DFT results

PBE gives ordered Ga$_{2}$P$_{0.5}$Sb$_{0.5}$Bi (space group I$\bar{4}$2m) (under an applied pressure of 1.5 GPa) an average volume per atom of 28.6 A^3/atom. r2SCAN+rVV10 gives Ge$_{2}$BiSbTe$_{5}$ (space group Cm) (biaxially strained by -2.25% in the (001) plane, cell otherwise fixed) a calculated E$_{g}$ of 0.22 eV. GW (G₀W₀@PBE) predicts that RbO$_{4}$Cl (space group F$\bar{4}$3m) has a calculated E$_{g}$ of 8.44 eV. PBEsol gives RhCo$_{11}$ (space group Pmm2) (under an applied pressure of 10 GPa) a magnetization M of 1.46 μB per atom. r2SCAN+rVV10 gives niobium monophosphide (NbP) (space group Fm$\bar{3}$m) an average volume per atom of 16.3 A^3/atom. PBEsol gives magnesium tin nitride (MgSnN$_{2}$) (space group P3m1) (remark: without LO-TO splitting) a highest optical phonon frequency at Γ of 662 cm^-1. r²SCAN gives a 2D form of iron diiodide (FeI$_{2}$) (in-plane ε$_{xx}$ = ε$_{yy}$ = +2.4%) a density of states N(E) averaged over approximately E$_{F}$ ± 0.2 eV of 1.038 states/eV per atom, a spin polarization ratio near the Fermi energy of -100 %, a highest spin moment of any atom of 3.444 Bohr magnetons and an avg. in-plane σ$_{2D}$ (tension > 0) of 1.063 N/m. r²SCAN gives ordered Ni$_{2}$Ge$_{0.5}$Sn$_{0.5}$ (space group P$\bar{6}$m2) (under an applied pressure of 7.5 GPa) an average volume per atom of 12.1 A^3/atom. LDA predicts that GeBi$_{2}$Sb$_{2}$Te$_{7}$ (space group P3m1) (remark: doubtful: the gap is so narrow that the bands may be inverted) has a m$_{e}$* of 0.11 m₀. HSE06@PBE predicts that ordered SnS$_{0.5}$Se$_{1.5}$ (space group P2/m) (+1.2% (001) biaxial strain) has a calculated E$_{g}$ of 1.00 eV. HSE06@PBE predicts that Ga2SeS (space group P-6m2) (-2% uniaxial strain along [1-100]) has a calculated E$_{g}$ of 1.91 eV. PBE predicts that aluminum orthoniobate (AlNbO$_{4}$) (space group Cmmm) (+1% (001) biaxial strain) has a longest Nb–neighbour distance in the first coordination sphere of 2.000 Å and an out-of-plane strain normal to (001) of -0.491 %. RPBE gives magnesium silicon nitride (MgSiN$_{2}$) (space group P3m1) (+1% (0001) biaxial strain) an average volume per atom of 11.5 A^3/atom. LDA predicts that SrPbSe$_{2}$ (space group R$\bar{3}$m) (lattice parameters set to CaPbSe$_{2}$ values) (remark: without LO-TO splitting) has a highest optical phonon frequency at Γ of 170 cm^-1. MACE-MPA-0 (machine-learned potential) gives Ti$_{3}$NbCo$_{8}$ (space group R3m) (biaxially strained by +3% in the (11$\bar{2}$0) plane, cell otherwise fixed) a ΔE vs. the undeformed cell of 28.37 meV/atom and a mean in-plane stress σ$_{∥}$ (positive = tensile) of 11.22 GPa. PBEsol predicts that KSrIn$_{3}$P$_{4}$ (space group P$\bar{4}$3m) has a bulk modulus B of 43 GPa.